Simulation summary

α-Al<sub>2</sub>O<sub>3</sub>, Al-site Mg neighboring Al-site Mg, charge +1, spin 3/2, about C1 symmetry | r²SCAN on HSE06 geometries (remark: the ground state is unsure) | summed spin population Σρ(Al): -0.04 electrons | summed spin population Σρ(Mg): 0.00 electrons | summed spin population Σρ(O): 3.04 electrons
wurtzite AlN in P63mc, interstitial N next to interstitial N, charge -1, spin 1/2, about C1 symmetry | HSE06 | summed spin population Σρ(Al): 0.08 electrons | summed spin population Σρ(N): 0.92 electrons